- PbFe2TiO6 [R3], +1% biaxial strain in the (0001) plane: SevenNet-l3i5 (machine-learned potential) energy relative to the unstrained cell 2.133 meV/atom, mean in-plane stress, positive in tension 2.843 GPa
- θ-Al2O3, -1.6% biaxial strain in the (001) plane: CHGNet 0.3.0 (machine-learned potential) energy relative to the unstrained cell 4.372 meV/atom, mean in-plane stress, positive in tension -4.689 GPa
- CuCo2O4 (copper cobalt oxide) [R3m], +3% uniaxial strain along [0001]: MACE-MPA-0 (machine-learned potential) energy relative to the unstrained cell 4.780 meV/atom, uniaxial stress, positive in tension 5.238 GPa
- NbTi3Si2Ge2 [Pmmm], +0.75% uniaxial strain along [010]: PET-OMat-S (machine-learned potential) energy relative to the unstrained cell 0.276 meV/atom, uniaxial stress, positive in tension 0.804 GPa
- GeSi2O6 [C222], -2.25% uniaxial strain along [001], other dimensions held: LDA energy relative to the unstrained cell 4.481 meV/atom, uniaxial stress, positive in tension -3.791 GPa
- Sn2GeSe6, atomically thin sheet, +6% biaxial strain in its plane: PET-OMat-S (machine-learned potential) energy relative to the unstrained cell 61.16 meV/atom, mean in-plane stress, positive in tension 3.389 N/m
- ordered Rb0.5K0.5MgF3 [P4/mmm], -1.6% biaxial strain in the (001) plane: PET-OMat-S (machine-learned potential) energy relative to the unstrained cell 2.950 meV/atom, mean in-plane stress, positive in tension -2.236 GPa
- CuAu-type In0.5Ga0.5As, +1.5% uniaxial strain along [110]: PBE energy relative to the unstrained cell 0.931 meV/atom, uniaxial stress, positive in tension 0.836 GPa